Calculated properties

When the reaction HfCl4 → HfCl3* + Cl* at a full inhibitor layer of aniline (bound by aniline → C6H6N* + ½ H2; 2.6 per nm²) on clean Mo(110) surface (1.54 nm² cell) is calculated with rev-vdW-DF2//r2SCAN+rVV10 (remark: not checked against measurements; the inhibitors move aside, over an unknown barrier), the reaction energy (from the separated reactants to the adsorbed products) is -0.32 eV.
When the reaction RuF* → Ru* + F* on Ru(0001) precovered with 7.9 SiF per nm² (1.02 nm² cell) is calculated with rev-vdW-DF2 (remark: this method puts whole depositions too far uphill; the layer rearranges into a lower form than its reference; the layer has a lower arrangement that the search missed; the search may have missed a lower arrangement of the layer), the reaction energy (each species adsorbed separately) is -0.02 eV.
We ran rev-vdW-DF2 on cyclo[CH(SiI3)CHCHCHCH](ad) → C5H5(ad) + SiI3(ad) on MoSi2(112) (tetragonal, Si-terminated, C5H5 = cyclopentadienyl) (remark: not checked against measurements; the surface itself rearranges) and found that its reaction energy (each species adsorbed separately) is -0.28 eV.
When the reaction CHCHN* → CCHN* + H* on Al/Ni-terminated NiAl(110) is calculated with r2SCAN+rVV10//rev-vdW-DF2 (remark: not checked against measurements), the reaction energy (each species adsorbed separately) is 0.45 eV.
We ran rev-vdW-DF2 on the reaction CH3C(O)CHO* + O* → CH3C(O)CO* + OH* on Cu(111) (remark: not checked against measurements) and found that its reaction energy (each species adsorbed separately) is -0.04 eV.
When the reaction O-H* + Ru(EtCp)2 → O-Ru(EtCp)* + EtCpH (Ru(EtCp)2 = bis(ethylcyclopentadienyl)ruthenium) at a full inhibitor layer of (3-aminopropyl)triethoxysilane (bound by APTES + H* → SiC7H18NO2* + C2H6O; 1.4 per nm²) on OH-terminated amorphous SiO2 (4.1 OH nm⁻²) (1.45 nm² cell) is calculated with optB88-vdW//r2SCAN+rVV10 (remark: not checked against measurements; one patch of a glass that a learned potential made; the slab has a lower form), the reaction energy (from the separated reactants to the adsorbed products) is 0.76 eV.
When the reaction O-H* + Hf(NMe2)4 → O-Hf(NMe2)3* + HNMe2 (Hf(NMe2)4 = tetrakis(dimethylamido)hafnium) at a full inhibitor layer of butylphosphonic acid (bound by BuPO3H2 + OH* → PC4H10O3* + H2O; 4.5 per nm²), less one molecule per cell, on hydroxylated m-ZrO2(-111) surface (4.5 bridging OH/nm²) (1.33 nm² cell) is calculated with ωB97M-V//r2SCAN+rVV10 (remark: not checked against measurements; the reference layer relaxed to a lower form; the separated products may be too high), the reaction energy (from the separated reactants to the separated products) is 0.37 eV.
We ran rev-vdW-DF2//r2SCAN+rVV10 on the reaction [C5H7O2]* + Ru(EtCp)2 → EtCp* + [C5H7O2]Ru(EtCp)* (Ru(EtCp)2 = bis(ethylcyclopentadienyl)ruthenium) at a full inhibitor layer of acetylacetone (enol) (bound by Hacac + OH* → C5H7O2* + H2O; 2.8 per nm²) on Cu2O(100) with bridging OH at an areal density of 5.6/nm², standing in for copper's native oxide (1.43 nm² cell) (remark: not checked against measurements) and found that its reaction energy (from the separated reactants to the adsorbed products) is 1.93 eV.
When the surface reaction HfNI(ads) → HfN(ads) + I(ads) on HfN(100) with mixed Hf/N termination is calculated with rev-vdW-DF2 (remark: this method puts whole depositions too far uphill; the program warned about an electronic state), the reaction energy (each species adsorbed separately) is 0.33 eV.
We ran rev-vdW-DF2 on the bond-breaking step that turns adsorbed CH3CHCH into adsorbed CH2CHCH plus hydrogen adatom on Al/Rh-terminated RhAl(110) (remark: not checked against measurements) and found that its reaction energy (each species adsorbed separately) is 0.27 eV.
When loss of a C atom from CH2C* to the Si-terminated CoSi2(111) surface, leaving CH2* + C* is calculated with r2SCAN+rVV10//rev-vdW-DF2 (remark: not checked against measurements; the surface itself rearranges), the reaction energy (each species adsorbed separately) is 0.73 eV.
When the reaction Ru(dmbd)(CO)3 → Ru(dmbd)(CO)2* + CO (Ru(dmbd)(CO)3 = tricarbonyl(2,3-dimethylbutadiene)ruthenium) on AlN(0001) with three NH2 and one NH3 per four surface Al atoms (1.00 nm² cell) is calculated with optB88-vdW//r2SCAN+rVV10 (remark: not checked against measurements; the polar slab has an unscreened field), the reaction energy (from the separated reactants to the adsorbed products) is 0.45 eV, the reaction energy (from the separated reactants to the separated products) is 0.72 eV, the reaction energy (from the separated reactants to the separated products, with the surface annealed) is 0.50 eV and the desorption energy of the gaseous product is 0.28 eV.
We ran ωB97M-V//r2SCAN+rVV10 on the reaction SiMe(NMe2)3 → SiMe(NMe2)2* + NMe2* (SiMe(NMe2)3 = tris(dimethylamino)(methyl)silane) on amorphous HfO2 with 6.7 OH per nm² (1.19 nm² cell) (remark: not checked against measurements; one patch of a glass that a learned potential made; other bonds change too) and found that its reaction energy (from the separated reactants to the adsorbed products) is -0.99 eV.
When the reaction WO2Br2* → WOBr2* + O* on W(110) is calculated with r2SCAN+rVV10//rev-vdW-DF2 (remark: this method puts whole depositions too far uphill; a bond is so stretched that an adsorbate may be little more than its pieces), the reaction energy (each species adsorbed separately) is -0.26 eV.
When dissociation of adsorbed CH3C(CH)CH2 into CH3C(C)CH2* and H* on Al-terminated Al3Ta(110) is calculated with optB88-vdW//rev-vdW-DF2 (remark: not checked against measurements), the reaction energy (each species adsorbed separately) is 0.35 eV.
When SiCl* + H* → HCl* + Si* on the Ni-terminated δ-Ni2Si(100) surface (b < a < c) is calculated with optB88-vdW//rev-vdW-DF2 (remark: not checked against measurements; the surface itself rearranges), the reaction energy (each species adsorbed separately) is 0.86 eV.
When the reaction CH2CHC* + O* → CHCHC* + OH* on Ir(211) is calculated with rev-vdW-DF2 (remark: not checked against measurements), the reaction energy (each species adsorbed separately) is -0.33 eV.
When TaNI4* decomposition to TaI4* + N* on the N termination of ε-TaN(10-11) is calculated with optB88-vdW//rev-vdW-DF2 (remark: this method puts whole depositions too far uphill), the reaction energy (each species adsorbed separately) is 0.69 eV.
We ran HSE06-D3(BJ)//r2SCAN+rVV10 on the etch step (*Si)SiHCl2 → *SiH + SiCl2(g) (SiCl2 leaving) on H/Si(111) at a coverage of one H on every top-layer Si atom (1.15 nm² cell) (remark: not checked against measurements) and found that its reaction energy (to the adsorbed products, before desorption) is 1.59 eV.
When the reaction Si-N + NH3 → Si-NH2 + H-N of one molecule with one Si-N bond in amorphous silicon nitride with excess silicon and 13 at.% incorporated H (SiN:H, simulated as Si52N56H16) (at one 1.83 Å bond picked for a low product, with the attacked Si bonded to 3 N and 1 Si, and the leaving N to 3 Si at angles of 114° and 125° to the bond) is calculated with r2SCAN+rVV10 (remark: this method missed its lab check on reaction energies; the glass is a bond-switching model), the reaction energy (from the free gas and the empty glass, negative if favourable) is -0.84 eV.
When the reaction H2O(g) → OH* + H* (dissociative adsorption; OH goes to the Ga atom and H to the N atom) at two top atoms that surface each other across a trough (bare Ga and bare N) on clean GaN(10-10) surface (1.32 nm² cell) is calculated with r2SCAN+rVV10 (remark: not checked against measurements), the reaction energy (from the separated reactants to the product) is -2.14 eV.
We ran RPBE//rev-vdW-DF2 on Al(CH3CH(CH2)CH3)3 + IrCl(CO)3 → Al(CH3CH(CH2)CH3)3Cl + Ir(CO)3 (all species adsorbed, IrAl(110), Al/Ir termination) (remark: this method puts whole depositions too far uphill; a bond is so stretched that an adsorbate may be little more than its pieces) and found that its reaction energy (each species adsorbed separately) is -0.84 eV.
We ran RPBE//r2SCAN+rVV10 on the reaction Ga (adatom) + In (top layer) → Ga (top layer) + In (adatom) (an adatom's exchange into the top layer) on clean InN(11-20) (1.40 nm² cell) (remark: not checked against measurements) and found that its reaction energy is -1.10 eV and its reaction energy (to the product, at the best site found) is -1.14 eV.
When the conversion of Ti(CH3CH(CH2)CH3)(CH3)Cl2 to Ti(CH3C(CH2)CH3)(CH3)Cl2 + H (all species adsorbed) on the Al termination of Al3Ti(110) is calculated with RPBE//rev-vdW-DF2 (remark: this method puts whole depositions too far uphill), the reaction energy (each species adsorbed separately) is 0.71 eV.
We ran ωB97M-V//r2SCAN+rVV10 on the reaction Si-H* + aniline → Si-NHPh* + H2 on (0001)-oriented β-Si3N4 surface exposing 6.0 Si-H sites/nm² and 6.0 NH sites/nm² (1.50 nm² cell) (remark: not checked against measurements) and found that its reaction energy (from the separated reactants to the adsorbed products) is -0.79 eV, its reaction energy (from the separated reactants to the separated products) is -0.68 eV and its desorption energy of the gaseous product is 0.11 eV.
We ran rev-vdW-DF2 on the reaction MoO2Cl2* → MoO2Cl* + Cl* on Si-terminated Mo5Si3(110) (remark: this method puts whole depositions too far uphill) and found that its reaction energy (each species adsorbed separately) is -0.79 eV.
When the etch step *TaCl3 + *Cl → TaCl4(g) (the Ta is an adatom, and takes Cl from the terrace) on Ta(110) bearing 4.9 terrace Cl per nm² (1.23 nm² cell) is calculated with r2SCAN+rVV10 (remark: not checked against measurements; the product is barely a minimum), the reaction energy (to the adsorbed products, before desorption) is 0.46 eV.
We ran optB88-vdW//rev-vdW-DF2 on the elementary step CH3CH2CH2N(CH3)CH3* + * → CH3CHCH2N(CH3)CH3* + H* on θ-CuAl2(001) with Al termination (remark: not checked against measurements) and found that its reaction energy (each species adsorbed separately) is -0.07 eV.
We ran ωB97M-V//r2SCAN+rVV10 on the reaction HexSH → C6H13S* + H* (by S-H scission; HexSH = hexanethiol) on amorphous Al2O3 with 7.2 OH per nm² (1.11 nm² cell) (remark: not checked against measurements; one patch of a glass that a learned potential made; the slab has a lower form) and found that its reaction energy (from the separated reactants to the adsorbed products) is -0.84 eV.
We ran optB88-vdW//rev-vdW-DF2 on bond scission in SiCl2N(CH3)2* giving N(CH3)2* and SiCl2* on C49-TiSi2(021) terminated by Si atoms (lattice constants a < c < b) (remark: not checked against measurements) and found that its reaction energy (each species adsorbed separately) is -0.31 eV.
When dissociation of surface-bound cyclo[C(CH2CH3)(SiCl2)CHCHCHCH] into cyclo[C(CH2CH3)(SiCl)CHCHCHCH]* and Cl* on NiSi2(111) terminated by Si is calculated with RPBE//rev-vdW-DF2 (remark: not checked against measurements), the reaction energy (each species adsorbed separately) is -0.44 eV.
When the reaction Ti(CH3CH(CH3)O)2(NH)* → Ti(CH3CH(CH3)O)2* + NH* on N/Ti-terminated TiN(100) is calculated with RPBE//rev-vdW-DF2 (remark: this method puts whole depositions too far uphill), the reaction energy (each species adsorbed separately) is 1.61 eV.